First-principles data

When orthorhombic Ca₂SnO₄ (calcium orthostannate) (Pbam, No. 55) (at 12 GPa) is calculated with r²SCAN, the longest Ca–X distance (X = first-shell neighbor) is 2.688 Å and the volume strain εV is -7.430 %.